Calculated properties

| formula | symmetry | method | theoretical density [g/cc] | decomposition energy (negative if stable) [meV per atom] | E_coh [eV per atom] |
|---|---|---|---|---|---|
| Ba4CoFeN4 | P21/m | r²SCAN | 5.29 | 38 | 4.32 |